According to LAK on r2SCAN geometries, an O atom (bonded to 1 In, 1 Ga and 1 Zn; 3.62 Å from the defect) at interstitial H (charge -1; as H on metal; nearest metals Ga at 1.6 Å, Ga at 2.3 Å, Zn at 2.6 Å, Zn at 3.1 Å and Zn at 3.3 Å) in amorphous 1:3:6 indium-gallium-zinc oxide (remark: such values missed their lab check; a learned potential made the glass; usually not the lowest form at this charge) has a ¹⁷O quadrupolar coupling constant C_Q of 4.87 MHz.
At the PBEsol ΔSCF on r2SCAN+rVV10 geometries level, a surface O atom (bonded to 3 Ru, and to Mo of the adsorbate; 0.3 Å above the adsorbate-free surface's top heavy atom) beside intact adsorbed MoO2Cl2 on Ru(0001)-(2×2) with 0.25 ML of O in hcp sites (surface coverage 0.99 nm⁻²) (remark: its lab check passed, but had no case like this; at best metastable, as a reacted form is lower) shows an O 1s binding energy (referenced to the Fermi level, calibrated to one measured line) of 530.84 eV.
According to RPBE//rev-vdW-DF2, the reaction Sc(acac)* → Sc(CH3C(O)CHC(CH2)O)* + H* on Sc/Si-terminated ScSi(010) (axes c < a < b) (acac: acetylacetonate) (remark: the program warned about an electronic state; the barrier may be too low, as DFT didn't follow the whole path) has an activation energy (E_a) relative to the adsorbed reactant state of 0.98 eV.
According to rev-vdW-DF2//r2SCAN+rVV10, the removal of one surface atom as CO2(g) on initially bare diamond(100), with symmetric dimers (2×1), after adsorbing 23.7 O per nm² (1.01 nm² cell) (remark: not checked against measurements; a rebuilt layer, which a real surface needn't reach; an upper bound; r2SCAN+rVV10's magnetism here may be an artefact) has a minimum removal energy over the sites sampled, any ligands coming from the surface of 1.02 eV.
At the DFT-PBEsol level, C_i at the Al₃Sc(111)/TiN(111) CSL interface (Ti-terminated TiN) (1 solute per 0.87 nm², 1:4 surface unit cell match, twist angle 0°, TiN strain -3.4% and -3.4%) (remark: the same calculation in r2SCAN missed its lab check; an idealized interface, with no sites tried inside the TiN; the conductor would break within itself first) shows a Rice-Wang ΔW_sep per solute, solute retained on the cleaved TiN surface (< 0 embrittling) of -0.12 eV.
At the B3LYP-D4/C-PCM with no outer waters level, aqueous-phase [AuBr₄]− (square-planar coordination, spin singlet) shows a max. harmonic vib. freq. of 230 cm^-1.
According to DFT (LDA), monoclinic P21/c ZrO₂ co-doped with Y (6.25%) and Nb (6.25%) on the cation sublattice (in-plane cell vectors of the polar phase's (001) plane scaled by 0% biaxial strain, own orientation of lowest energy, one special quasi-random Zr₂₈Y₂Nb₂O₆₄ cell) (remark: not checked against measurements) has a shortest pseudocubic lattice parameter of 5.023 angstrom, a second-longest pseudocubic lattice parameter of 5.217 angstrom and a largest pseudocubic lattice parameter of 5.236 angstrom.
At the detailed balance with unit sticking on r2SCAN+rVV10//rev-vdW-DF2 level, SiBrCl₃ adsorbed on the Si-terminated NbSi₂(101̄2) surface (remark: the same calculation in rev-vdW-DF2 missed its lab check on binding energies) shows a log₁₀ of the desorption rate coefficient in s⁻¹ at 200 °C of 12.5, a log₁₀ of the desorption rate coefficient in s⁻¹ at 300 °C of 13.1 and a log₁₀ of the desorption rate coefficient in s⁻¹ at 400 °C of 13.5.
At the DFT-HSE06 level, an O vacancy with added N near the interface of amorphous Al2O3 on amorphous In3GaZn2O8 (2.6 Å into the amorphous In3GaZn2O8 from interface 1) (remark: one site in one model; not checked against measurements) shows a dissociation energy for release of a free N atom, defect charge q = +1 in both initial and final states of 2.52 eV and a dissociation energy for release of a free N atom, defect charge q = 0 in both initial and final states of 3.48 eV.
At the DFT-r2SCAN level, a free-standing 1.75 nm thick (100) film of CoSi (P213) (32 atomic layers, both faces Co/Si-terminated and cut 1.32 Å above the next Co/Si layer) (remark: this method missed its lab check on elements' work functions; magnetic here, unlike the bulk, perhaps spuriously) shows a work function of 4.80 eV.
At the transition-state theory on rev-vdW-DF2//r2SCAN+rVV10 level, the reaction [C4H9S]* + W(CO)6 → [C4H9S]W(CO)5* + CO at a full inhibitor layer of butanethiol (bound by BuSH → C4H9S* + ½ H2; 5.6 per nm²) on clean TiN(100) (surface cell area 1.78 nm², p = 10 Pa) (remark: not checked against measurements; from a constrained structure, not a true saddle; the reference layer relaxed to a lower form; with estimated vibrations) shows a log10 of the reactive sticking coefficient at 250 °C of -56.1.
According to B3LYP-D4/C-PCM, the first transition state in the aqueous cleavage of the Si-N bond of Si(OH)3-NH2 (a cluster model of silicon nitride) by HF2⁻ with NH4⁺ (3 further explicit waters, etchant at 1 mol/L, its parts already together, associative path; at this point: Si-F forms) has a r(Si–N_leaving) of 1.859 angstrom, a magnitude of the imaginary wavenumber of 164 cm^-1, an interatomic distance r(Si-F) for the developing bond of 2.375 angstrom and a bond angle between the attacking and departing groups of 171 deg.
According to B2GP-PLYP-D3(BJ)//ωB97X-D3(BJ), the gas-phase dissociative ionization e⁻ + GaMe2(OMe) → GaMe2 + OCH3⁺ (rearranged) + 2 e⁻ (remark: not checked against measurements) has a thermodynamic energy threshold E_thr at 0 K of 11.30 eV.
According to DFT-r2SCAN, cobalt impurity at the CSL Σ3 (111)[11̄0] symmetric tilt boundary in face-centred cubic rhodium (0.75 nm² per solute atom) (remark: only its sign was checked against measurements; the host has moments that may be an artifact) has a Rice-Wang change in cleavage work per impurity atom (negative when embrittling), impurity left in place on cleavage of -0.04 eV and an areal change in separation energy caused by the solute, with no solute rearrangement to other sites on the fracture surface of -0.01 J m-2.
At the binary-encounter-Bethe (BEB) theory on Hartree-Fock orbitals with an ωB97M-V threshold level, gaseous SiClBr (name: bromochlorosilylene) (remark: not checked against measurements) shows a total cross section for ionization by electron impact at 70 eV of 10.2 Å², a total cross section for ionization by electron impact at 100 eV of 9.55 Å², a total cross section for ionization by electron impact at 200 eV of 7.13 Å², a total cross section for ionization by electron impact at 500 eV of 3.98 Å² and a total cross section for ionization by electron impact at 1000 eV of 2.36 Å².
According to transition-state theory on r2SCAN+rVV10, H2 adsorbed on N-MoCl₄* on amorphous Si₃N₄ (4.3 NH₂ nm⁻², 4.3 NH nm⁻²) formed from MoCl₅ and N-H* by HCl elimination (surface cell area 1.16 nm², p = 10 Pa) (remark: not checked against measurements; one patch of a glass that a learned potential made; the precursor's own reaction is doubtful; the slab has a lower form) has a log10(θ) at adsorption-desorption equilibrium for the intact molecule, 250 °C, reactions ignored of -7.5.
At the DFT-r2SCAN level, a Ga atom (neighbours O at 1.86, 1.90 and 1.91 Å; H at 1.67 and 2.05 Å; nearest metal Zn at 3.17 Å; 1.67 Å from the defect) at an O vacancy holding two H (charge 0; as two H on metals; the missing O was bonded to 1 In, 1 Ga and 2 Zn; nearest metals Ga at 1.8 Å, Zn at 2.0 Å, In at 2.2 Å, Zn at 2.3 Å and In at 3.6 Å) in amorphous InGaZnO₄ generated with a cooling rate of 270 K/ps (remark: such values missed their lab check; a learned potential made the glass) shows a nuclear quadrupole coupling constant C_Q of ⁷¹Ga of 22.4 MHz and an electric field gradient asymmetry parameter of 0.22.
At the PBEsol ΔSCF on r2SCAN+rVV10 geometries level, a surface Ni atom (bonded to 5 Si, and to Cr of the adsorbate; 0.1 Å above the adsorbate-free surface's top heavy atom) beside reacted Cr(CO)6 (split into C5CrO5 (on Ni and Si) and CO (on Ni)) on bare NiSi(010), in the setting Pnma, whose b is the shortest axis (coverage 0.89 per nm²) (remark: its lab check passed, but had no case like this; the thin slab distorts; the surface is metastable, as it has a lower form; other products may be lower) shows a Ni 2p3/2 BE shift from the substrate signal of -0.71 eV.
At the HISS level, N-doped amorphous In-Ga-O (one N_O, In:Ga = 1:1) (oxygen site, original nearest neighbors: Ga 1.83 Å, In 2.11 Å, In 2.16 Å) (remark: a learned potential made the glass; not checked against measurements, and a related check on crystals missed; one site in one model) shows a ΔE for filling V_O with ½N₂ (q = 0 → -1, E_F = E_CBM, negative if favorable) of -0.75 eV and a ΔE for filling V_O with ½N₂ (q = +2 → -1, E_F = E_CBM, negative if favorable) of -2.31 eV.
According to B2GP-PLYP-D3(BJ)//ωB97X-D3(BJ), the gas-phase dissociative electron attachment e⁻ + BCl2(dmae) → BCl2⁻ + dmae (dmae: 2-dimethylaminoethoxo) (remark: not checked against measurements) has a thermodynamic energy threshold E_thr at 0 K of 5.19 eV.
According to B2GP-PLYP-D3(BJ)//ωB97X-D3(BJ), the gas-phase dissociative ionization e⁻ + ZrF3(NH2) → ZrF2(NH2)⁺ + F + 2 e⁻ (remark: not checked against measurements) has a thermodynamic energy threshold E_thr at 0 K of 13.74 eV.
According to CCSD(T)//PBE0-D3(BJ), the gas-phase reaction Al(CH3CH(CH2)CH3)2(Me-amd) → Al(CH3CH(CH2)CH3)(Me-amd)(CH3) + CH3CHCH2 (Me-amd: N,N'-dimethylacetamidinate) (remark: the same calculation in ωB97M-V missed its lab check on main-group barriers) has an enthalpy of activation at 298 K for a single step of 224.2 kJ mol⁻¹.
At the binary-encounter-Bethe (BEB) theory on Hartree-Fock orbitals with an ωB97M-V threshold level, gaseous Ta(NEt)Cl3 (name: trichloro(ethylimido)tantalum) (remark: not checked against measurements; Hartree-Fock's electronic state may differ from DFT's) shows a total cross section for ionization by electron impact at 70 eV of 19.9 Å², a total cross section for ionization by electron impact at 100 eV of 19.4 Å², a total cross section for ionization by electron impact at 200 eV of 15.3 Å², a total cross section for ionization by electron impact at 500 eV of 8.95 Å² and a total cross section for ionization by electron impact at 1000 eV of 5.41 Å².
According to r2SCAN + SOC + Boltzmann transport with a constant mean free path, D022 TaNi3 (I4/mmm) (r2SCAN structure) (remark: not checked against measurements) has a relative resistivity change in a transverse magnetic field (orbital effect, averaged over three axes, B times mean free path of 100 T nm) of 0.17 %, a relative resistivity change in a transverse magnetic field (orbital effect, averaged over three axes, B times mean free path of 1000 T nm) of 12 %, an orbital Δρ/ρ (B ∥ I, three-axis average, Bℓ = 100 T nm) of 0.16 % and an orbital Δρ/ρ (B ∥ I, three-axis average, Bℓ = 1000 T nm) of 11 %.